AgCuCrO3 in Pnna by r²SCAN → net magnetization 0.33 Bohr magnetons per atom
Ba2MoO6Zr in Fm-3m, -3.6% uniaxial strain along [111] by PW91 → net magnetization 0.07 Bohr magnetons per atom
CoFe2Mn in P4/mmm by rVV10 → net magnetization 1.79 Bohr magnetons per atom
CoFe in Pmm2 by GGA-PBEsol → net magnetization 2.13 Bohr magnetons per atom [experiment: CoFe (ordered CsCl type, Pm-3m): saturation moment per atom = 2.5 μB (298 K, atomically ordered, approximate value)]